DFT results

| compound | space group | system | method | Bader charge of Sb in the lowest-energy configuration [e] | magnetic moment of the antimony atom in the minimum-energy configuration [μB] | ΔV_rel (ground state) [Å³] | shortest Sb-Ta distance in the lowest-energy state [Å] | shortest Sb-N distance in the lowest-energy state [Å] |
|---|---|---|---|---|---|---|---|---|
| Ta2N | P-31m | Sb migration by the vacancy mechanism, on Ta's site, paired with a vacancy of Ta | r2SCAN | -0.66 | 0 | 3.4 | 2.61 | 3.01 |